DFT results

* NbWO5 (Amm2), -1.2% biaxial strain in the (001) plane: SevenNet-0 (machine-learned potential) volume 14.0 Å³ per atom
* Hf2TiO6 (#71): r2SCAN volume 10.2 Å³ per atom